Computed values

Crystal	Space group	System	Method	Remark	Result
ZrPdAg	I4mm	-	PBEsol	-	B0 150 GPa
rock salt AlN	-	uniaxial [110] strain of -3%, laterally clamped	LDA	-	electron band mass 0.37 m_0
HfRu₂Cu	P4/mmm	-	PBEsol	-	mean density of states in a window of roughly ±0.2 eV centred on EF 1.130 states/eV per atom; ⟨vF⟩ 3.355 10⁵ m/s
Sr₂MgCl₆	C2/m	-	PET-OMat-S (machine-learned potential)	-	atomic volume 26.8 Å3/atom
Al₂TiO₅	Pnnm	biaxially strained by +3% in the (010) plane	WC	-	calculated direct gap Eg,dir 3.669 eV
RuB	P-6m2	-0.8% uniaxial deformation along [11-20]	PBEsol	-	mean density of states in a window of roughly ±0.2 eV centred on EF 0.265 states/eV per atom; ⟨vF⟩ 6.798 10⁵ m/s; E(ε) − E(0) 1.009 meV per atom; stress along the uniaxial loading direction (positive for tension) -3.988 GPa
MoS₃	Pnma	biaxially strained by +1.2% in the (001) plane	r2SCAN	-	calculated electronic band gap 0.90 eV
CaIrFeGe₂	I-4m2	-	MS-B86bl	doubtful	atomic volume 17.4 Å3/atom
PtCu	P2₁3	-	EAM (force field)	-	atomic volume 13.0 Å3/atom
RhCo₂Ni₉	P4/mmm	-	MACE-MPA-0 (machine-learned potential)	without LO-TO splitting	highest Γ-point phonon frequency 255 cm⁻¹
ordered Cd₀.₇₅Hg₀.₂₅S	Pm-3m	-	HSE06	-	mean density of states in a window of roughly ±0.2 eV centred on EF 0.099 states/eV per atom
RbTaF6	R-3m	-	OFR2	doubtful: it includes the strain energy of another functional's geometry	formation energy from the elements -3.18 eV atom⁻¹
Mg₄La₂PtAg	Amm2	-	PBEsol	-	Debye temperature from elastic constants 246.9 K
C16H11BrO	P1	-	r²SCAN+D3(BJ)	doubtful	electron band mass 5.40 m_0
Ge₂ZnO₃	P2₁/m	with the lattice vectors of Sn₂ZnO₃	LDA	-	electron band mass 0.59 m_0
TaNbS	P4mm	-	vdW-DF-cx	-	mean density of states in a window of roughly ±0.2 eV centred on EF 0.575 states/eV per atom